Computed values

Ge3Si (P-4m2), -1% biaxial strain parallel to (100) by DFT (r2SCAN) -> lowest zone-centre optic mode frequency (negative when imaginary) 93.14 cm^-1
Nb5MoN6 (Amm2) by PET-OMAD-S (machine-learned potential) -> lowest zone-centre optic mode frequency (negative when imaginary) 159.0 cm^-1
Hg2Zn2S3Se (P3m1) by DFT (PBE) -> lowest zone-centre optic mode frequency (negative when imaginary) 23.30 cm^-1
Zn3S2Se (P3m1), at a pressure of 6 GPa by Stillinger-Weber (force field) -> lowest zone-centre optic mode frequency (negative when imaginary) 81.59 cm^-1
Pb3HfTi2O9 (Cmmm) by SevenNet-l3i5+D3(BJ) (machine-learned potential) -> lowest zone-centre optic mode frequency (negative when imaginary) -178.2 cm^-1
Li2SrGeS4 (I-42m), -1.6% biaxial strain parallel to (001) by DFT-LDA -> lowest zone-centre optic mode frequency (negative when imaginary) 106.3 cm^-1, average ε∞ 5.349, static refractive index n(0) averaged over directions 2.313
Zr3Ta2 (P3m1) by EAM (force field) (remark: doubtful: it relaxed to a cell whose proportions differ from the given one's by over 8%) -> lowest zone-centre optic mode frequency (negative when imaginary) 19.42 cm^-1
BaS (P63/mmc) by DFT (r2SCAN) -> lowest zone-centre optic mode frequency (negative when imaginary) 50.49 cm^-1
tetradymite-type Sb2SeTe2 (R-3m), (0001) biaxial strain, ε∥ = +2.25%, ε⊥ = 0 by MACE-MPA-0+D3(BJ) (machine-learned potential) -> lowest zone-centre optic mode frequency (negative when imaginary) 50.29 cm^-1
CaZn3O4 (Pm) by MACE-MPA-0 (machine-learned potential) -> lowest zone-centre optic mode frequency (negative when imaginary) 81.36 cm^-1
antifluorite K2S by DFT-LDA -> lowest zone-centre optic mode frequency (negative when imaginary) 135.4 cm^-1, average ε∞ 3.243
Sn3GeS4 (Cm) by DFT-LDA -> lowest zone-centre optic mode frequency (negative when imaginary) -50.94 cm^-1
La2Au2MgSn (P3m1) by PET-OMat-S (machine-learned potential) -> lowest zone-centre optic mode frequency (negative when imaginary) 50.11 cm^-1
scheelite HfGeO4, ε_[110] = +1.5%, uniaxial by DFT (PBE) -> lowest zone-centre optic mode frequency (negative when imaginary) 130.7 cm^-1
NiZnSe2 (R-3m), (0001) biaxial strain, ε∥ = -2.4%, ε⊥ = 0 by PET-OMat-S (machine-learned potential) -> lowest zone-centre optic mode frequency (negative when imaginary) 76.79 cm^-1
Co2PCl (P3m1) by PET-OMat-S (machine-learned potential) -> lowest zone-centre optic mode frequency (negative when imaginary) 48.11 cm^-1
WC-type TaN, ε_[1-100] = +2.4%, uniaxial by DFT (PBEsol) -> lowest zone-centre optic mode frequency (negative when imaginary) 507.0 cm^-1
InGaPAs (P3m1), at a pressure of 1 GPa by DFT (PBEsol) -> lowest zone-centre optic mode frequency (negative when imaginary) 47.30 cm^-1
CoNiAu2Sn4 (C2/m) by WC -> lowest zone-centre optic mode frequency (negative when imaginary) 54.90 cm^-1
NbBi (I41md), +0.8% biaxial strain in the (001) plane by DFT (PBE) -> lowest zone-centre optic mode frequency (negative when imaginary) 81.18 cm^-1
SrHf7 (Pmm2) by DFT (PBE) -> lowest zone-centre optic mode frequency (negative when imaginary) 50.22 cm^-1
anatase TiO2 (I41/amd), +3% biaxial strain in the (001) plane by DFT (PBEsol) (remark: doubtful) -> lowest zone-centre optic mode frequency (negative when imaginary) 46.57 cm^-1
GaAlP2 (P-4m2), (001) biaxial strain, ε∥ = +1.5%, ε⊥ = 0 by MACE-MPA-0 (machine-learned potential) -> lowest zone-centre optic mode frequency (negative when imaginary) 88.37 cm^-1
NiAs-type NiTe by DFT (PBEsol) -> lowest zone-centre optic mode frequency (negative when imaginary) 99.72 cm^-1